DFT results

At the OFR2 level, Mg3Hf5ZrN3 (Cm, no. 8) (remark: doubtful: it includes the strain energy of another functional's geometry) shows a ΔH_mix relative to MgZr2N (C2/m) and MgHf2N (C2/m) of -0.972 meV/atom.
According to OFR2, Mg3Hf4Zr2N3 (P-1) (remark: doubtful: it includes the strain energy of another functional's geometry) has a ΔH_mix relative to MgZr2N (C2/m) and MgHf2N (C2/m) of -1.623 meV/atom.